Calculated properties

crystal & case & method & remark & result \\
\hline
reaction HCOOH* → HCO* + OH* on Rh(211) precovered with 1.7 hfac per nm² & 1.78 nm² cell, hfac: hexafluoroacetylacetonate & harmonic transition-state theory on RPBE//rev-vdW-DF2 & the layer has a lower arrangement that the search missed; the search may have missed a lower arrangement of the layer & log10 k$_{f}$(200 °C) in s⁻¹ 2.6; log10 k$_{f}$(300 °C) in s⁻¹ 4.3; log10 k$_{f}$(400 °C) in s⁻¹ 5.5; log₁₀(k_−1/s⁻¹), reverse step, per site with θ = 1 for each reacting adsorbate, T = 300 °C -0.6 \\
reaction Zr(CH3O)(MeCp)2(CH3)* → Zr(MeCp)2(CH3)* + CH3O* on Si-terminated ZrSi2(021) (axes c < a < b) & - & harmonic transition-state theory on RPBE//rev-vdW-DF2 & an earlier saddle may be higher; only an estimate, as no saddle converged & log10 k$_{f}$(200 °C) in s⁻¹ -0.7; log10 k$_{f}$(300 °C) in s⁻¹ 1.4; log10 k$_{f}$(400 °C) in s⁻¹ 2.9; log₁₀(k_−1/s⁻¹), reverse step, per site with θ = 1 for each reacting adsorbate, T = 300 °C 3.2; log10 of the reactive sticking coefficient at 300 °C -19.2 \\